Calculated properties

According to MACE-MPA-0 (machine-learned potential), Ba2CdO3 in Immm has a lowest optical phonon at the zone centre (negative if imaginary) of -114.4 cm⁻¹.